Simulation summary

1. bare Ir(111), Cl atom (in BCl2; bonded to B, and to Ir of the surface) of the adsorbed product of the step BCl3 → BCl2* + Cl*, coverage 0.98 per nm²: PBEsol ΔSCF on r²SCAN+rVV10 geometries (remark: its lab check passed, but had no case like this; the product may have lower forms) chlorine 2p3/2 electron binding energy below the Fermi level after calibration against a single experimental peak 198.69 eV
2. Ru (0001), bare, reaction HfCl4 → HfCl3* + Cl* at a full inhibitor layer of trichloro(propyl)silane (bound by Si(nPr)Cl3 → SiC3H7Cl* + 2 Cl*; 1.3 per nm²), less one molecule per cell,, surface cell area 1.57 nm²: optB88-vdW//r²SCAN+rVV10 (remark: not checked against measurements; an unconfirmed saddle; the inhibitors move aside, over an unknown barrier) TS energy relative to separated reactants -2.34 eV, energy barrier with respect to the adsorbed state 0.17 eV, TS energy on the inhibited surface relative to that on the uninhibited surface, each at its best site -0.10 eV
3. indium zinc oxide (amorphous, 1 In per 1 Zn), O atom (bonded to 3 In and 1 Zn; 3.89 Å from the defect) at interstitial H (charge -1; as H on metal; nearest metals In at 1.8 Å, Zn at 1.9 Å, In at 2.5 Å, In at 2.8 Å and Zn at 2.8 Å): LAK on r²SCAN geometries (remark: such values missed their lab check; a learned potential made the glass; usually not the lowest form at this charge) ¹⁷O quadrupole coupling constant (C_Q) -1.68 MHz
4. clean Si(001) 2×1, reaction SnH4(g) → SnH3* + H* (dissociative adsorption; SnH3 goes to the Ge atom and H to the Si atom) at the two atoms of one dimer (bare Si and bare Ge), 2.36 nm² supercell: r²SCAN+rVV10 (remark: not checked against measurements) E$_{ads}$ before reaction (negative = bound) -0.74 eV, reaction energy ΔE, separated reactants → product -2.31 eV
5. rutile TiO$_{2}$ with 2 Ti replaced by P and 2 O by N in a supercell of 8 formula units, space group C2, lowest-energy configuration sampled, fully relaxed at zero pressure, a ≤ b in the parent rutile frame: PBEsol on r²SCAN+rVV10 geometries (remark: not checked against measurements; the rutile cell is partly reconstructed) mean Born effective charge Z*$_{aa}$ of Ti 4.79 e, avg. Ti Born effective charge (BEC, bb component) 4.79 e, average dynamical effective charge of titanium in the c direction 7.01 e, mean Born effective charge Z*$_{aa}$ of P 4.34 e, avg. P Born effective charge (BEC, bb component) 4.34 e, average dynamical effective charge of phosphorus in the c direction 4.26 e
6. In-substituted rutile TiO$_{2}$ with interstitial lithium (8-f.u. supercell, 1 In_Ti, 1 Li_i), space group P1, lowest-energy configuration sampled, fully relaxed at zero pressure, a ≤ b in the parent rutile frame: DFT-LDA (remark: not checked against measurements) unit cell parameter a 4.576 Å, unit cell parameter b 4.715 Å, c-axis lattice constant 2.943 Å, formula unit volume V$_{fu}$ 31.75 Å3, maximum deviation of the cell angles from 90° 0.9 deg
7. amorphous In-Ga-Zn-O (In:Ga:Zn = 2:1:2), Zn atom (neighbours O at 1.90 and 1.98 Å; H at 1.61 Å; nearest metal In at 2.82 Å; 1.61 Å from the defect) at an O vacancy holding one H (charge 0; as H on metal; the missing O was bonded to 2 In and 1 Zn; nearest metals Zn at 1.8 Å, In at 2.1 Å, In at 2.4 Å, Zn at 2.9 Å and Ga at 3.6 Å): LAK on r²SCAN geometries (remark: not checked against measurements; a learned potential made the glass; the isotropic part lacks core polarization; this form is never the stable one in HSE06) isotropic ⁶⁷Zn hyperfine coupling constant 128 MHz, principal ⁶⁷Zn hyperfine coupling constant of smallest magnitude 115 MHz, ⁶⁷Zn hyperfine tensor eigenvalue of second-largest magnitude 117 MHz, largest-magnitude principal value of the ⁶⁷Zn hyperfine tensor 152 MHz
8. conversion of adsorbed CH$_{2}$CH and adsorbed oxygen into adsorbed C$_{2}$H$_{2}$ and adsorbed OH on Mo(111): harmonic transition-state theory on optB88-vdW//rev-vdW-DF2 (remark: the same calculation in rev-vdW-DF2 missed its lab check on barriers) common logarithm of the rate constant of the forward reaction in s⁻¹ per site, at 200 °C and unit coverages 3.2, common logarithm of the rate constant of the forward reaction in s⁻¹ per site, at 300 °C and unit coverages 4.9, common logarithm of the rate constant of the forward reaction in s⁻¹ per site, at 400 °C and unit coverages 6.2, log10 of the reverse rate constant in s⁻¹ at 300 °C, per site at unit coverages 3.9
9. the gas-phase dissociation IrI(CO)2 → IrI(CO) + CO: CCSD(T)//ωB97X-D3(BJ) (remark: not checked against measurements; includes a large, rough spin-orbit shift; a ground state's spin is unsure) D_0 2.56 eV
10. free-standing (011) slab of monoclinic (P21/c) HfO$_{2}$ with 8 cation layers, H$_{2}$O uptake: 5 per 37 Å² per face: one-shot HSE06 on r²SCAN+rVV10 orbitals and geometries (remark: not checked against measurements; some molecules are loosely bound and turn easily; sensitive to the arrangement of H; the k-mesh can miss a band edge) EA (bulk band edge, mean of both faces) 0.44 eV
11. one Sb atom replacing one Si atom 0.4 Å under the Si-terminated (10$\bar{1}$2) face of TaSi$_{2}$: r²SCAN+rVV10 on rescaled rev-vdW-DF2 geometries (remark: the same calculation in rev-vdW-DF2 missed its lab check on pure metals) substitution energy E$_{sub}$ with SbH$_{3}$ gas minus 3/2 H$_{2}$ as the Sb reservoir and solid Si as the Si reservoir -2.10 eV, seg. energy (ref. like site at depth 4.2 Å, negative favors this site) -2.46 eV
12. magnesium and vanadium co-doped zinc blende AlN, 16.7 at.% Mg and 8.33 at.% V on the cation sublattice, fully relaxed, single Al$_{36}$Mg$_{8}$V$_{4}$N$_{48}$ SQS: GGA-PBEsol (remark: not checked against measurements) a lattice parameter 4.437 Å
13. InGaZnO$_{4}$ in a low-density amorphous state at 4.75 g/cm³, Zn atom (bonded to 3 O at 1.86 to 1.87 Å), pristine, quenched model 1: r²SCAN with semicore states (remark: such values missed their lab check; a learned potential made the glass) zinc-67 quadrupolar coupling C_Q 59.1 MHz
14. amorphous In-Ga-Zn-O (In:Ga:Zn = 2:3:1), O atom (neighbours Ga at 1.90 Å (which has 3 O), Ga at 1.93 Å (5 O), In at 2.32 Å (3 O), In at 2.33 Å (5 O); 2.24 Å from the defect) at an O vacancy holding one H (charge -1; as H on metal; the missing O was bonded to 2 In and 1 Ga; nearest metals Ga at 1.8 Å, In at 2.2 Å, In at 2.2 Å, Ga at 3.4 Å and In at 3.5 Å): r²SCAN (remark: not checked against measurements; a learned potential made the glass; it may ionize in a larger cell; metals trap two of the electrons, and in HSE06 such forms are almost never as stable as charge +1; includes a lasting rearrangement of the glass; without the cell's charged background, about 0.2 eV higher per unit of positive charge; with the core hole its sign may differ) ΔE$_{B}$(O 1s, initial state) with respect to the pristine-film O average 0.78 eV, initial-state ΔBE(O 1s) vs. the same atom without the defect 0.79 eV
15. gallium zinc oxide (amorphous, 1 Ga per 5 Zn), O atom (bonded to 4 Zn; 2.76 Å from the defect) at interstitial H (charge -1; as H on metal; nearest metals Zn at 1.6 Å, Zn at 1.7 Å, Zn at 2.2 Å, Zn at 2.8 Å and Zn at 3.2 Å): r²SCAN (remark: not checked against measurements; a learned potential made the glass; usually not the lowest form at this charge; includes a lasting rearrangement of the glass; without the cell's charged background, about 0.2 eV higher per unit of positive charge; with the core hole its sign may differ) ΔE$_{B}$(O 1s, initial state) with respect to the pristine-film O average -0.43 eV, initial-state ΔBE(O 1s) vs. the same atom without the defect -0.11 eV
16. splitting of chemisorbed W(OH) into a tungsten adatom and adsorbed OH on W(110): harmonic transition-state theory on r²SCAN+rVV10//rev-vdW-DF2 (remark: the same calculation in rev-vdW-DF2 missed its lab check on barriers) log10 of the forward rate constant in s⁻¹ at 200 °C 1.7, log10 of the forward rate constant in s⁻¹ at 300 °C 3.5, log10 of the forward rate constant in s⁻¹ at 400 °C 4.7, log10 of the reverse rate constant in s⁻¹ at 300 °C, per site at unit coverages 5.6